Within GFN1-xTB (tight binding), 6H-SiC (started as P63mc) is found to have an energy difference ΔE with respect to the P3m1 phase of -4.71 meV/atom.